Computed values

We ran G0W0@ωB97X-D3(BJ)//ωB97X-D3(BJ) on gaseous AsCl2(OEt) (name: dichloro(ethoxy)arsine) and found that its binding energy of occupied level 13 (counted from the highest, with levels of like energy grouped) is 16.7 eV and its binding energy of occupied level 14 (counted from the highest, with levels of like energy grouped) is 19.5 eV. When Si(CH3)(OH)2–OSiH3 + H3O⁺(aq) (Si–O acid hydrolysis, low-k OSG cluster model) (1 extra explicit H2O, 1 M etchant, associative mechanism) is calculated with ωB97M-V/C-PCM//B3LYP-D4 (remark: this method missed its lab check; with so few waters the separated reactants lie too high, so the etchant seems too reactive), the Gibbs energy of the reactant complex relative to the separated reactants (25 °C) is 18.1 kJ/mol, the Gibbs energy of the first transition state relative to the separated reactants (Si-O forms and H transfer, 25 °C) is 62.4 kJ/mol, the Gibbs energy of the intermediate relative to the separated reactants (adduct, 25 °C) is 63.7 kJ/mol, the Gibbs energy of the second transition state relative to the separated reactants (Si-O breaks and H transfer, 25 °C) is 66.9 kJ/mol and the Gibbs energy of the product complex relative to the separated reactants (25 °C) is 38.9 kJ/mol. When C on O's site next to N on O's site in HfO2 in Pca21 (charge 0, at a 4-fold site of O, C1 symmetry) is calculated with HSE06 at r2SCAN's lattice, the bond length C-N (at the defect) is 1.446 Å. When Mn on Ga's site next to Sn on Ga's site in wurtzite GaN in P63mc (charge 0, spin 5/2, about C1 symmetry, nucleus: Ga with 4 N at 1.90 to 1.96 Å, 3.17 Å from the atom with the most spin, mean of 2 alike) is calculated with HSE06 (remark: the isotropic part lacks core polarization), the principal ⁶⁹Ga hyperfine value (smallest in size) is 7.98 MHz, the principal ⁶⁹Ga hyperfine value (middle in size) is 8.79 MHz and the principal ⁶⁹Ga hyperfine value (largest in size) is 10.3 MHz. When the etch step (*Ge)SiCl3 + *Si-Cl → *Ge-*Si + SiCl4(g), where the two that stay were already bonded before the step (SiCl4 leaving, with a neighbour's Cl; once the site has reacted with 2 Cl2; Ge in place of two of the site's Si neighbours) on Si(100)-(2×1), with one Cl on each dimer atom (1.18 nm² cell) is calculated with rev-vdW-DF2//r2SCAN+rVV10 (remark: not checked against measurements; includes the strain of a crowded layer), the reaction energy (to the adsorbed products, before desorption) is -0.82 eV. We ran rev-vdW-DF2 on r2SCAN+rVV10 geometries on the reaction Si-H + HBr → Si-Br + H2 of one molecule with one Si-H bond in hydrogenated amorphous SiCN with 21 atomic percent hydrogen (simulated as Si46N32C26H28) (at one 1.49 Å bond picked for a low transition state, with the attacked Si bonded to H at 1.49, N at 1.77, C at 2.01 and C at 2.08 Å, and the leaving H to 1 Si) (remark: the same calculation in r2SCAN+rVV10 missed its lab check on reaction energies; the glass is a bond-switching model; this glass's gap and easiest reactions may be those of defects; the molecule splits at another bond first) and found that its reaction energy (from the free gas and the empty glass, with the by-product removed to the gas, negative if favourable) is -0.73 eV. When aqueous-phase scission of the hafnium–oxygen bond in Hf(OH)3-OHf(OH)3 (a molecular model for HfO2) by HF (1 M etchant, no further explicit water, pathway beginning with the metal binding the incoming group) is calculated with ωB97M-V/SMD//B3LYP-D4 (remark: this method missed its lab check; includes the metal's uptake of water; the metal may hold too few waters; forms with a further bridge, which can be much lower, were left out), the Gibbs energy of the reactant complex relative to the separated reactants (25 °C) is -15.3 kJ/mol, the Gibbs energy of the first transition state relative to the separated reactants (Hf-F forms and H transfer, 25 °C) is -9.5 kJ/mol, the Gibbs energy of the first intermediate relative to the separated reactants (with the bond whole and a new group other than water on the metal, 25 °C) is -85.5 kJ/mol, the Gibbs energy of the second transition state relative to the separated reactants (H transfer, 25 °C) is -17.2 kJ/mol, the Gibbs energy of the second intermediate relative to the separated reactants (with the bond whole and a new group other than water on the metal, 25 °C) is -69.0 kJ/mol and the Gibbs energy of the product complex relative to the separated reactants (25 °C) is -20.8 kJ/mol. When the reactant complex for gas-phase abstraction from RhH(CO)4 by atomic oxygen to give Rh(CO)4 and OH (S = 1) is calculated with r2SCAN-D4//ωB97X-D3(BJ) (remark: not checked against measurements), the enthalpy at 298 K relative to the separated reactants is -60.0 kJ/mol. When the reaction Ti(N(CH3)2)4* → Ti(CH3NCH2)(N(CH3)2)3* + H* on Si-terminated C54-TiSi2(111) precovered with 8.8 Cl per nm² (A = 1.82 nm²) is calculated with rev-vdW-DF2 (remark: this method missed its lab check on clean surfaces' barriers; the surface itself rearranges; an adsorbed state may be short-lived; only a state on top of the layer, and a chemisorbed one may have been missed; the layer has a lower arrangement that the search missed; the layer rearranges into a higher form than its reference, and a lower one may exist; may include a further rebuilding of the surface), the activation barrier from the adsorbed reactant is 1.60 eV. When a free-standing 1.91 nm thick (110) film of ZrSi2 in Cmcm (32 atomic layers, both faces Si-terminated and cut 0.37 Å above the next Si layer, 300 K, current along [1-10]) is calculated with PBEsol + non-self-consistent spin-orbit coupling on rescaled r2SCAN geometries (remark: not checked against measurements), the ballistic conductance per width is 4.05 G₀/nm, the ballistic conductance per cross-sectional area is 0.166 ×10¹⁵ S/m², the ratio to the bulk's ballistic conductance per area is 0.687 and the ratio to the bulk's conductivity (at the same constant relaxation time) is 0.365. We ran ωB97M-V/C-PCM//B3LYP-D4 with no outer waters and a literature proton hydration energy on the ionization of [Pt(C3H2O4)(H2O)2] in water to its conjugate base [Pt(C3H2O4)(OH)(H2O)]⁻ and H⁺ (ligand, in any protonation state: malonate) (remark: the same calculation in ωB97M-V/SMD missed its lab check; a structure keeps a stray imaginary mode) and found that its pKa at 25 °C is 2.9. When a Re-for-Si substitution in zinc-blende Si0.5Ge0.5 (an ordered alloy, charge 0, spin 1/2, about D2d symmetry, nucleus: Si with 4 Ge at 2.40 to 2.41 Å, 3.94 Å from the atom with the most spin, mean of 4 alike) is calculated with DD-PBE0 on HSE06 geometries, the net spin on the atom (in its Voronoi cell) is -0.004 electrons.